We ran PBEsol on Cd4Mn3Sc2 (space group Fmmm) (remark: doubtful: it relaxed to a cell whose proportions differ from the given one's by over 8%) and found that its magnetic moment is 0.2 μB per atom.
When CuCoMgO3 (space group Pmn21) is calculated with LDA (remark: doubtful), the magnetic moment is 0.4 μB per atom.
When the (010) Y3NdS6 surface (space group P21/m) (3.9 Å film) is calculated with PBEsol, the magnetic moment is 0.3 μB per atom.
When NiCu3O4 (space group Fmmm) is calculated with r2SCAN-L, the magnetic moment is 0.3 μB per atom.